Relaxed structures from a DFT study of interstitial Zr at the perfect 60° dislocation in Si (Fd-3m)

They can include metastable forms and reference structures, such as a clean host or a free molecule. Learned potentials proposed many of the starting structures, and made any amorphous part.

The defect in the dipole's cell (Si576Zr, charge +1, net moment 1 μB), relaxed in r2SCAN:
577
Lattice="18.2425 -18.9558 -1.0481 21.6862 18.9558 0.6063 0 0 15.3992" pbc="T T T"
Si 23.817 -0.403 -0.19
Si 25.971 0.435 -0.185
Si 17.61 -2.759 -0.064
Si 19.834 -16.201 0.012
Si 22.115 -15.407 0.023
Si 20.033 -6.722 0.048
Si 22.241 -5.928 0.046
Si 15.463 -3.596 0.005
Si 22.052 -3.564 -0.033
Si 28.794 -3.435 0.042
Si 24.248 -2.743 0.002
Si 15.537 -15.392 0.069
Si 15.657 -13.052 0.138
Si 22.268 -13.042 0.071
Si 24.538 -12.286 0.11
Si 17.858 -12.234 0.089
Si 17.889 -9.88 0.107
Si 24.568 -9.898 0.104
Si 20.097 -9.082 0.08
Si 13.493 -6.831 0.145
Si 26.784 -6.7 0.113
Si 15.633 -5.948 0.086
Si 11.294 -3.181 0.141
Si 13.537 -9.148 0.176
Si 26.816 -9.109 0.161
Si 29.009 -5.823 0.158
Si 11.338 -9.876 0.345
Si 10.892 -0.932 0.329
Si 31.861 -2.504 0.412
Si 9.124 -6.144 0.481
Si 38.825 -0.422 0.521
Si 32.42 -0.228 0.474
Si 34.643 0.497 0.516
Si 6.911 -6.788 0.604
Si 9.141 -3.858 0.587
Si 35.015 2.805 0.743
Si 4.997 -2.749 0.756
Si 30.788 3.861 0.935
Si 33.027 6.775 0.887
Si 5.442 -0.413 0.969
Si 7.714 0.31 1.037
Si 1.168 0.412 0.978
Si 30.809 6.145 1.012
Si 8.404 2.62 1.132
Si 28.595 9.861 1.141
Si 29.09 0.87 1.191
Si 28.648 3.128 1.341
Si 10.842 3.292 1.34
Si 10.839 5.746 1.293
Si 26.443 6.797 1.329
Si 13.082 9.067 1.309
Si 26.4 9.12 1.303
Si 24.305 13.062 1.349
Si 17.673 5.915 1.431
Si 24.296 5.927 1.392
Si 13.091 6.64 1.356
Si 19.886 6.71 1.43
Si 19.836 9.073 1.401
Si 15.339 9.865 1.372
Si 22.048 9.874 1.376
Si 22.099 12.234 1.396
Si 15.393 12.262 1.372
Si 17.672 13.024 1.416
Si 24.467 15.414 1.42
Si 15.618 2.729 1.493
Si 22.305 2.747 1.539
Si 17.826 3.55 1.512
Si 24.458 3.574 1.472
Si 17.88 15.389 1.487
Si 20.155 16.19 1.487
Si 13.969 -0.455 1.673
Si 20.531 -0.412 1.721
Si 16.107 0.392 1.66
Si 22.711 0.406 1.73
Si 27.189 -0.313 1.754
Si 18.729 -3.568 1.88
Si 14.366 -2.805 1.925
Si 20.907 -2.76 1.872
Si 16.542 -16.229 1.977
Si 18.775 -15.396 1.95
Si 18.933 -13.036 2.005
Si 21.17 -12.239 1.997
Si 21.21 -9.872 2.006
Si 16.792 -9.094 2.038
Si 23.446 -9.087 2.021
Si 16.727 -6.742 2.012
Si 23.398 -6.708 1.983
Si 18.909 -5.927 1.966
Si 25.628 -5.896 2.018
Si 12.357 -3.908 2.046
Si 25.488 -3.512 1.951
Si 27.716 -2.639 1.978
Si 14.584 -12.253 2.072
Si 14.609 -9.919 2.098
Si 27.964 -9.923 2.105
Si 30.203 -6.609 2.118
Si 12.43 -6.19 2.123
Si 32.506 -5.876 2.233
Si 10.233 -9.162 2.308
Si 32.718 -3.495 2.344
Si 31.232 0.719 2.271
Si 10.225 -6.862 2.367
Si 35.042 -2.753 2.371
Si 8.124 -2.952 2.546
Si 35.538 -0.416 2.451
Si 37.803 0.389 2.464
Si 5.864 -5.968 2.552
Si 5.941 -3.641 2.649
Si 33.978 3.632 2.683
Si 10.845 -0.898 2.774
Si 31.775 2.947 2.779
Si 34.063 5.958 2.784
Si 2.207 -0.4 2.904
Si 4.491 0.404 2.939
Si 8.568 -0.67 2.957
Si 4.961 2.741 2.996
Si 29.713 6.832 2.986
Si 29.694 9.134 3.041
Si 7.304 3.464 3.06
Si 7.418 5.854 3.092
Si 27.553 6.033 3.238
Si 9.706 6.599 3.195
Si 11.952 9.91 3.211
Si 25.311 9.923 3.223
Si 12.147 2.627 3.32
Si 14.283 5.882 3.302
Si 16.517 6.696 3.343
Si 23.191 6.722 3.316
Si 16.48 9.077 3.307
Si 23.137 9.076 3.293
Si 18.72 9.86 3.326
Si 18.777 12.228 3.338
Si 25.347 12.251 3.258
Si 21.019 13.027 3.333
Si 25.555 2.786 3.416
Si 14.392 3.499 3.381
Si 21.172 3.559 3.445
Si 27.646 3.705 3.368
Si 21.005 5.916 3.361
Si 21.214 15.386 3.401
Si 23.453 16.217 3.377
Si 12.685 0.309 3.501
Si 18.988 2.751 3.458
Si 17.214 -0.42 3.626
Si 19.378 0.404 3.618
Si 23.917 -0.396 3.677
Si 26.089 0.478 3.679
Si 22.074 -3.559 3.815
Si 17.615 -2.764 3.794
Si 24.283 -2.746 3.839
Si 19.836 -16.196 3.864
Si 15.481 -15.426 3.907
Si 22.115 -15.394 3.873
Si 22.274 -13.029 3.92
Si 17.844 -12.25 3.938
Si 20.093 -9.086 3.929
Si 20.035 -6.722 3.895
Si 15.631 -5.954 3.941
Si 22.245 -5.925 3.894
Si 15.472 -3.6 3.851
Si 11.216 -2.999 3.854
Si 15.635 -13.073 3.977
Si 24.546 -12.267 3.957
Si 17.883 -9.89 3.956
Si 24.586 -9.875 3.953
Si 26.841 -9.076 4.011
Si 13.505 -6.871 4.05
Si 26.825 -6.652 3.963
Si 29.077 -5.764 4.024
Si 29.071 -3.319 3.954
Si 13.54 -9.18 4.056
Si 11.335 -9.9 4.201
Si 31.506 -2.633 4.196
Si 32.093 -0.304 4.216
Si 9.133 -6.098 4.319
Si 34.43 0.418 4.335
Si 6.92 -6.759 4.447
Si 9.133 -3.799 4.411
Si 38.83 -0.428 4.376
Si 5.024 -2.751 4.624
Si 34.941 2.742 4.571
Si 33.016 6.749 4.743
Si 1.153 0.42 4.822
Si 30.806 3.787 4.78
Si 5.545 -0.426 4.861
Si 30.804 6.085 4.868
Si 7.886 0.289 4.976
Si 8.437 2.626 4.993
Si 28.597 9.889 4.988
Si 10.846 5.75 5.147
Si 26.427 6.845 5.129
Si 26.395 9.157 5.126
Si 10.857 3.3 5.199
Si 24.296 5.937 5.237
Si 13.094 6.643 5.206
Si 13.082 9.07 5.158
Si 15.339 9.867 5.222
Si 22.049 9.873 5.227
Si 22.101 12.233 5.249
Si 15.387 12.261 5.219
Si 24.312 13.055 5.21
Si 15.607 2.73 5.339
Si 28.723 2.97 5.32
Si 24.445 3.583 5.326
Si 17.67 5.912 5.282
Si 19.884 6.707 5.283
Si 19.835 9.072 5.252
Si 17.667 13.021 5.264
Si 17.871 15.386 5.334
Si 24.486 15.411 5.286
Si 20.147 16.187 5.335
Si 22.296 2.752 5.382
Si 17.822 3.545 5.362
Si 13.837 -0.499 5.494
Si 16.003 0.381 5.493
Si 22.705 0.41 5.543
Si 20.54 -0.412 5.552
Si 18.736 -3.572 5.73
Si 20.914 -2.761 5.714
Si 27.244 -0.326 5.674
Si 16.519 -16.23 5.816
Si 18.761 -15.401 5.797
Si 21.167 -12.241 5.848
Si 23.402 -6.707 5.831
Si 18.916 -5.93 5.815
Si 12.282 -3.739 5.808
Si 25.52 -3.512 5.784
Si 14.364 -2.808 5.761
Si 27.773 -2.645 5.841
Si 18.928 -13.041 5.853
Si 14.596 -12.273 5.926
Si 21.211 -9.873 5.855
Si 16.795 -9.095 5.887
Si 23.448 -9.086 5.87
Si 16.735 -6.741 5.861
Si 12.38 -6.063 5.938
Si 25.637 -5.893 5.868
Si 14.625 -9.949 5.957
Si 27.969 -9.915 5.956
Si 30.221 -6.61 5.978
Si 10.236 -9.144 6.148
Si 32.511 -5.867 6.089
Si 32.642 -3.477 6.13
Si 10.216 -6.842 6.207
Si 34.996 -2.751 6.197
Si 31.379 0.655 6.222
Si 35.482 -0.416 6.255
Si 37.768 0.389 6.291
Si 5.882 -5.962 6.409
Si 8.189 -2.952 6.42
Si 29.098 0.868 6.399
Si 5.989 -3.632 6.514
Si 34.007 3.627 6.539
Si 31.823 2.935 6.638
Si 34.076 5.952 6.634
Si 2.183 -0.397 6.733
Si 4.45 0.416 6.749
Si 4.96 2.748 6.837
Si 29.708 6.845 6.819
Si 8.774 -0.728 6.915
Si 7.305 3.48 6.9
Si 7.419 5.867 6.936
Si 29.699 9.145 6.879
Si 9.707 6.607 7.043
Si 27.576 3.881 7.128
Si 27.504 6.164 7.057
Si 23.142 9.079 7.145
Si 11.957 9.91 7.066
Si 25.327 9.901 7.085
Si 25.365 12.239 7.116
Si 12.151 2.596 7.179
Si 14.389 3.489 7.234
Si 14.279 5.875 7.154
Si 21.012 5.915 7.212
Si 16.513 6.692 7.193
Si 23.198 6.726 7.167
Si 16.476 9.072 7.156
Si 18.716 9.858 7.176
Si 18.769 12.227 7.188
Si 21.012 13.023 7.182
Si 21.202 15.383 7.246
Si 23.436 16.22 7.219
Si 18.989 2.751 7.308
Si 25.559 2.79 7.25
Si 21.174 3.556 7.296
Si 17.21 -0.416 7.441
Si 12.75 0.282 7.424
Si 19.387 0.404 7.447
Si 23.811 -0.403 7.51
Si 25.952 0.441 7.497
Si 17.601 -2.759 7.63
Si 19.832 -16.201 7.71
Si 22.116 -15.403 7.722
Si 20.034 -6.724 7.745
Si 22.244 -5.928 7.741
Si 15.457 -3.597 7.702
Si 22.078 -3.563 7.653
Si 24.284 -2.742 7.667
Si 15.492 -15.429 7.768
Si 15.639 -13.079 7.835
Si 22.275 -13.034 7.77
Si 24.548 -12.271 7.809
Si 17.844 -12.249 7.788
Si 17.884 -9.89 7.805
Si 24.587 -9.877 7.804
Si 20.094 -9.087 7.779
Si 13.491 -6.833 7.843
Si 26.829 -6.65 7.814
Si 15.63 -5.949 7.784
Si 29.071 -3.308 7.84
Si 11.295 -3.18 7.841
Si 13.535 -9.151 7.874
Si 26.843 -9.076 7.862
Si 29.082 -5.759 7.879
Si 11.337 -9.88 8.043
Si 31.52 -2.627 8.05
Si 10.894 -0.932 8.03
Si 32.243 -0.327 8.139
Si 9.124 -6.143 8.182
Si 38.808 -0.424 8.216
Si 34.516 0.402 8.219
Si 6.911 -6.788 8.305
Si 9.142 -3.857 8.288
Si 34.96 2.736 8.429
Si 5.002 -2.749 8.455
Si 30.8 3.836 8.597
Si 33.025 6.77 8.58
Si 5.447 -0.413 8.667
Si 7.718 0.311 8.736
Si 1.159 0.412 8.676
Si 30.812 6.122 8.702
Si 29.048 0.897 8.848
Si 8.406 2.62 8.831
Si 28.595 9.862 8.841
Si 28.646 3.146 9.028
Si 10.843 3.293 9.039
Si 10.84 5.746 8.993
Si 26.438 6.807 9.034
Si 13.082 9.065 9.011
Si 26.398 9.127 9.008
Si 24.306 13.06 9.049
Si 17.673 5.917 9.13
Si 24.294 5.931 9.093
Si 13.092 6.639 9.057
Si 19.885 6.71 9.129
Si 19.835 9.073 9.1
Si 15.339 9.863 9.073
Si 22.048 9.873 9.075
Si 22.098 12.232 9.095
Si 15.388 12.258 9.069
Si 17.665 13.023 9.116
Si 24.474 15.412 9.118
Si 15.617 2.729 9.191
Si 22.302 2.748 9.237
Si 17.825 3.551 9.211
Si 24.455 3.579 9.169
Si 17.846 15.392 9.165
Si 20.133 16.189 9.178
Si 13.97 -0.455 9.372
Si 20.524 -0.411 9.419
Si 27.172 -0.294 9.444
Si 16.108 0.392 9.359
Si 22.703 0.408 9.424
Si 20.898 -2.761 9.544
Si 18.769 -15.397 9.646
Si 18.722 -3.57 9.566
Si 25.495 -3.508 9.622
Si 14.365 -2.806 9.624
Si 16.533 -16.231 9.671
Si 18.931 -13.037 9.701
Si 21.169 -12.239 9.695
Si 21.211 -9.872 9.703
Si 16.789 -9.098 9.734
Si 23.448 -9.085 9.718
Si 16.724 -6.745 9.708
Si 23.4 -6.706 9.677
Si 18.905 -5.929 9.66
Si 25.633 -5.89 9.712
Si 12.357 -3.909 9.746
Si 27.725 -2.611 9.687
Si 14.578 -12.26 9.768
Si 14.606 -9.924 9.794
Si 27.966 -9.922 9.807
Si 30.211 -6.617 9.833
Si 12.429 -6.191 9.822
Si 32.509 -5.897 9.949
Si 32.673 -3.516 9.942
Si 10.232 -9.164 10.005
Si 31.182 0.702 9.962
Si 10.225 -6.864 10.067
Si 35.015 -2.753 10.057
Si 35.514 -0.421 10.142
Si 8.126 -2.952 10.248
Si 37.787 0.389 10.16
Si 5.864 -5.968 10.252
Si 5.942 -3.641 10.349
Si 33.97 3.618 10.37
Si 10.847 -0.899 10.475
Si 31.77 2.926 10.457
Si 34.058 5.948 10.474
Si 2.209 -0.401 10.595
Si 4.493 0.404 10.635
Si 8.57 -0.67 10.657
Si 4.963 2.742 10.693
Si 29.714 6.822 10.674
Si 29.695 9.126 10.737
Si 7.306 3.465 10.758
Si 7.42 5.856 10.79
Si 27.551 6.038 10.941
Si 9.707 6.599 10.894
Si 11.954 9.904 10.918
Si 25.309 9.925 10.927
Si 12.148 2.627 11.02
Si 14.283 5.88 11.002
Si 16.517 6.696 11.043
Si 23.188 6.723 11.017
Si 16.479 9.077 11.009
Si 23.136 9.078 10.994
Si 18.72 9.86 11.025
Si 18.775 12.228 11.037
Si 25.346 12.253 10.96
Si 21.018 13.026 11.031
Si 25.551 2.789 11.115
Si 14.393 3.497 11.081
Si 21.169 3.558 11.144
Si 27.643 3.706 11.053
Si 21.003 5.916 11.061
Si 21.214 15.385 11.084
Si 23.453 16.216 11.068
Si 12.687 0.308 11.201
Si 18.986 2.75 11.158
Si 17.212 -0.422 11.326
Si 19.375 0.403 11.318
Si 23.903 -0.391 11.375
Si 26.081 0.479 11.37
Si 15.474 -3.602 11.549
Si 22.037 -3.564 11.487
Si 17.618 -2.766 11.488
Si 24.233 -2.746 11.487
Si 19.837 -16.196 11.557
Si 15.492 -15.415 11.607
Si 22.115 -15.396 11.569
Si 22.272 -13.031 11.617
Si 17.846 -12.247 11.635
Si 20.092 -9.087 11.625
Si 20.028 -6.724 11.589
Si 15.63 -5.956 11.639
Si 22.236 -5.928 11.584
Si 11.218 -3 11.555
Si 15.637 -13.065 11.674
Si 24.543 -12.272 11.655
Si 17.882 -9.889 11.652
Si 24.579 -9.882 11.651
Si 26.832 -9.088 11.711
Si 13.504 -6.874 11.748
Si 26.809 -6.667 11.66
Si 29.053 -5.775 11.728
Si 28.924 -3.351 11.677
Si 13.538 -9.185 11.753
Si 11.331 -9.906 11.897
Si 31.683 -2.652 11.896
Si 32.14 -0.267 11.901
Si 9.133 -6.098 12.019
Si 6.921 -6.761 12.146
Si 9.134 -3.8 12.112
Si 38.839 -0.428 12.06
Si 34.469 0.446 12.054
Si 5.022 -2.75 12.321
Si 34.95 2.766 12.267
Si 33.013 6.74 12.435
Si 1.159 0.42 12.513
Si 30.806 3.773 12.457
Si 5.544 -0.425 12.558
Si 30.798 6.078 12.562
Si 7.886 0.289 12.674
Si 8.437 2.625 12.692
Si 28.598 9.886 12.685
Si 10.846 5.749 12.847
Si 26.427 6.842 12.832
Si 26.395 9.156 12.829
Si 10.857 3.299 12.898
Si 24.294 5.938 12.938
Si 13.095 6.638 12.907
Si 13.084 9.063 12.861
Si 15.34 9.865 12.927
Si 22.048 9.874 12.927
Si 22.1 12.235 12.948
Si 15.391 12.261 12.933
Si 24.311 13.058 12.91
Si 15.607 2.728 13.04
Si 28.727 2.954 13.002
Si 24.443 3.583 13.026
Si 17.67 5.911 12.982
Si 19.884 6.706 12.983
Si 19.835 9.072 12.952
Si 17.671 13.019 12.966
Si 17.883 15.384 13.007
Si 24.482 15.413 12.982
Si 20.156 16.187 13.017
Si 22.294 2.753 13.082
Si 17.822 3.543 13.063
Si 13.838 -0.501 13.195
Si 16.003 0.379 13.194
Si 22.702 0.411 13.247
Si 20.537 -0.412 13.253
Si 18.735 -3.571 13.428
Si 20.913 -2.761 13.41
Si 27.233 -0.356 13.369
Si 16.537 -16.218 13.513
Si 18.774 -15.396 13.494
Si 21.167 -12.243 13.546
Si 23.378 -6.72 13.526
Si 18.917 -5.929 13.514
Si 12.285 -3.741 13.508
Si 25.331 -3.547 13.459
Si 14.369 -2.81 13.461
Si 27.533 -2.747 13.502
Si 18.93 -13.037 13.551
Si 14.601 -12.268 13.625
Si 21.203 -9.877 13.553
Si 16.797 -9.093 13.586
Si 23.439 -9.098 13.568
Si 16.735 -6.739 13.56
Si 12.381 -6.066 13.638
Si 25.609 -5.918 13.561
Si 14.625 -9.944 13.656
Si 27.966 -9.918 13.656
Si 30.215 -6.605 13.676
Si 10.236 -9.148 13.846
Si 32.517 -5.853 13.798
Si 32.819 -3.469 13.847
Si 10.216 -6.845 13.906
Si 35.105 -2.729 13.9
Zr 30.239 -1.756 13.883
Si 31.464 0.741 13.931
Si 35.544 -0.392 13.956
Si 37.813 0.399 13.985
Si 5.881 -5.962 14.108
Si 8.186 -2.952 14.12
Si 5.985 -3.632 14.213
Si 29.103 0.866 14.157
Si 34.028 3.643 14.244
Si 34.075 5.969 14.334
Si 2.183 -0.396 14.429
Si 4.449 0.416 14.446
Si 31.818 3.024 14.363
Si 4.959 2.747 14.535
Si 29.708 6.841 14.516
Si 8.771 -0.728 14.615
Si 7.304 3.479 14.598
Si 7.417 5.865 14.635
Si 29.698 9.143 14.576
Si 9.707 6.605 14.742
Si 27.586 3.85 14.829
Si 27.511 6.142 14.751
Si 23.142 9.08 14.845
Si 11.958 9.912 14.762
Si 25.327 9.902 14.785
Si 25.364 12.241 14.815
Si 12.15 2.595 14.878
Si 25.557 2.783 14.947
Si 14.389 3.487 14.935
Si 14.279 5.873 14.855
Si 21.012 5.915 14.912
Si 16.514 6.69 14.894
Si 23.198 6.726 14.868
Si 16.478 9.07 14.858
Si 18.717 9.857 14.876
Si 18.775 12.225 14.888
Si 21.014 13.024 14.882
Si 21.2 15.384 14.94
Si 23.433 16.222 14.915
Si 18.99 2.749 15.009
Si 21.175 3.555 14.998
Si 17.211 -0.417 15.142
Si 12.749 0.281 15.124
Si 19.387 0.402 15.15
